Computed values

According to r2SCAN meta-GGA, MgPb7SeS7 (Cm) has a harmonic average of the effective mass of holes over crystal directions of 0.289 m_e and an enthalpy of mixing ΔH_mix from the C2/m end members MgPb7Se8 and MgPb7S8 of 2.223 meV/atom. According to DFT (PBEsol), K2TlCsS2 (#31) has an optical absorption threshold at 10 per micron of 2.307 eV, a R at 589 nm of 24.95 %, a n at 589 nm of 2.989, an extinction coefficient k at 589 nm of 0.135, a n at 193 nm of 1.453 and an extinction coefficient k at 193 nm of 1.002. At the SOGGA level, InCuHf2(100) (#139) (11.0 Å film) shows a density of states within about 0.2 eV of the Fermi energy of 0.955 states/eV per atom. According to r2SCAN meta-GGA, the Lu_Sc defect (site 2 of 3) in InSc2YN4 (#12) (1 in 12) has an a of 10.40 Å, a b lattice parameter of 4.666 Å, a unit-cell parameter c of 9.334 Å, a mean dopant-site bond length (CN = 6) of 2.342 Å and a relative change in mean atomic volume of 0.639 %. At the DFT (PBEsol) level, Sn8Co(10-10) (#189) (20.8 Å film) shows a density of states within about 0.2 eV of the Fermi energy of 0.523 states/eV per atom. At the HSE12s level, the neutral Se_Pt defect (next to 6 Se) in Pt2Sn2SSe7 (#1) (36-atom cell) shows a theoretical max. energy gap near E_F of 1.085 eV and a theoretical energy separation between the highest filled and lowest empty states of 1.085 eV. According to OFR2, Ga2Pt2YSr (#12) has a density of states within about 0.4 eV of the Fermi energy of 0.582 states/eV per atom. At the WC level, CdK2Cs2AsP (#160) shows an average volume per atom of 41 Å^3/atom. At the HSE06 hybrid DFT level, CoRu2Sc3(010) (#65) (19.9 Å film) shows a vacuum work function of 4.1 eV. At the PET-MAD-S 1.6 (machine-learned potential) level, GeSi8C (R3m) shows an elastic stiffness coefficient c44 of 56.57 GPa, an isotropic Poisson ratio (VRH) of 0.246, a Vickers hardness (empirical model) of 8.929 GPa, a v_L (polycrystal) of 7.921 km/s, a polycrystalline shear wave velocity of 4.597 km/s and a Debye temperature from elastic wave velocities of 575.7 K. At the r2SCAN meta-GGA level, Ni3Pd2Co3 (#160) shows a formation energy per atom of 0.1 eV/atom. According to HSE06 hybrid DFT, the O_B defect in CrB-type NiB (1 in 12) has a density of states within about 0.4 eV of the Fermi energy of 0.219 states/eV per atom. According to WC, the neutral Sb_i defect in ScCaSb (#129) (24-atom cell) has a density of states within about 0.4 eV of the Fermi energy of 0.923 states/eV per atom. At the SOGGA level, the (10-10) surface of YPt2Sn (P63/mmc) (11.7 Å film) shows a density of states within about 0.2 eV of the Fermi energy of 0.498 states/eV per atom. According to evGW@r²SCAN, the neutral V_Mg defect in In2MgGeO6 (#146) (40-atom cell) has a theoretical max. energy gap near E_F of 2.170 eV. According to PBEsol+DMFT, TiPtCuAl (F-43m) has a largest local d moment surviving at long times in the paramagnet of 0.091 μB, a maximum short-time (τ = 0) d-shell moment of 1.607 μB and a quasiparticle mass enhancement of 1.109.